Calculated properties

N on O's site in amorphous In-Ga-Zn oxide (In:Ga:Zn = 2:1:3), at an O site originally bonded to Zn at 1.88 Å, Zn at 1.92 Å, In at 2.04 Å
functional: r2SCAN
remark: a learned potential made the glass; not checked against measurements, and a related check on crystals missed; one site in one model; includes a lasting rearrangement of the glass
transition level above valence band (+1/-1): 1.39 eV